Computed values

Compound	Space group	Case	Functional	Result
SnPtS<sub>4</sub>	-	2D form, uniaxially strained by +3% along a shortest lattice vector	BLYP	calculated E<sub>g</sub> (direct) 1.529 eV
ordered Sc<sub>0.5</sub>In<sub>0.5</sub>N	R-3m, no. 166	+3% isotropic strain within the (11-20) plane	GGA-PBEsol	a 3.310 angstrom; c-axis length 16.02 angstrom; volumetric mass density 6.299 g cm⁻³; average distance from each atom to its closest neighbor 2.277 angstrom; shortest Sc–X distance (X in the first shell) 2.257 angstrom; longest Sc bond length in the first coordination shell 2.308 angstrom